Computed values

[r2SCAN+rVV10] Nb₃Pt(110) (Pm-3n) deposited on WC(10-10) (P-6m2): work of separation W_sep = 5.56 J m⁻², shortest interatomic distance across the interface = 2.06 Å, contact potential difference V_CPD = -1.41 eV
[r2SCAN+rVV10] I4/mmm NbGa3(112) on P2/c YTaO4(001) (remark: this method failed a lab check: work of separation): work of separation W_sep = 1.31 J m⁻²
[r2SCAN+rVV10] Ag(100) (Fm-3m) deposited on TaVO₅(100) (Pnma) (remark: this method failed a lab check: work of separation): work of separation W_sep = 0.448 J m⁻²
[r2SCAN+rVV10] TmIn₃(110) (Pm-3m) deposited on W(110) (Im-3m): work of separation W_sep = 3.02 J m⁻², shortest interatomic distance across the interface = 2.77 Å, contact potential difference V_CPD = -0.918 eV
[r2SCAN+rVV10] Pt(100) (Fm-3m) deposited on GeS(100) (Pnma) (remark: this method failed a lab check: work of separation): work of separation W_sep = 2.17 J m⁻²
[r2SCAN+rVV10] ZrO₂(110) (P2₁/c) deposited on NaMgAs(101) (P4/nmm): work of separation W_sep = 1.08 J m⁻², shortest interatomic distance across the interface = 1.93 Å, interface dipole barrier = 0.272 eV
[r2SCAN+rVV10] Pb(111) on SrO-ended SrTiO3(001) (cubic perovskite structure) (remark: this method failed a lab check: a work of adhesion's change between two substrates): work of separation W_sep = 0.510 J m⁻², W_ad (capped at 2γ_metal) = 0.512 J m⁻², contact angle (CA) = 84.2 °
[r2SCAN+rVV10] CaSe(100) (Fm-3m) deposited on AgSbF₆(100) (Ia-3): work of separation W_sep = 0.760 J m⁻², shortest interatomic distance across the interface = 2.38 Å, interface dipole barrier = -0.270 eV